DFT results

crystal  case  functional  remark  work function change upon coating [eV]
bare W(110)  ordered monolayer of the thiol C11H22S (R-SH → RS* + ½ H2, R = undec-10-enyl), 4.04 molecules per nm², 2 per cell  r²SCAN+rVV10 on rev-vdW-DF2 geometries  this kind of calculation missed its lab check; such changes were mostly too negative  -1.87